formula; case; method; remark; stable charge state q for E_F = E_V (Si) [e]; stable charge state at the Si CBM [e]
interstitial O near the interfaces of the Si(001)/SiO2/HfO2 stack; 0.8 Å from interface 1 into the Si, upper Si(001)–SiO2 interface, q = 0: bonded to 2 Si, q = -2: bonded to 2 Si; r2SCAN; "one site in one model; shallow levels aren't counted; the defect moves or rebonds away from this site; its depth differs with its charge"; 0.00; -2